Calculated properties

[PET-MAD-S 1.6 (machine-learned potential)] Pt₂ZnCoO₄ (space group P2/m), -3% biaxial strain parallel to (100), zero out-of-plane strain: energy relative to the unstrained cell = 38.28 meV/atom, mean in-plane stress, positive in tension = -20.67 GPa
[GGA-PBE] V-phase Ti₄Ni₄Si₇: formation energy = -0.71 eV/atom
[GGA-PBEsol] ErS₂ (space group P4/nmm): lattice constant a = 3.744 Å, lattice constant c = 7.949 Å, density = 6.897 g/cm³, mean distance to the nearest neighbour = 2.705 Å
[GGA-PBE] C15 ZrFe₂, uniaxial [110] strain of -2.25%, laterally clamped: net magnetic moment = 1.00 μB/atom; vs measured: unstrained ZrFe2 (C15, Fd-3m): saturation moment per atom 1.07 μB (4.2 K)
[HSE06@PBE] boron nitride (space group P6₃/mmc), (0001) plane strained biaxially by -1%: calculated band gap = 4.97 eV; vs measured: unstrained BN (h-BN, P63/mmc): band gap 6.1 eV
[GW (G0W0@PBE)] KLiTe (space group P4/nmm), (001) plane strained biaxially by +3%: calculated band gap = 3.87 eV
[PBE+D3(BJ)] Cd₂AsI (space group R3m): volume = 32.9 Å³/atom
[GGA-PBE] Li₂ZnSnS₄ (space group I-42m), -1.5% strain applied along the [100] axis: energy relative to the unstrained cell = 0.443 meV/atom, uniaxial stress, positive in tension = -0.400 GPa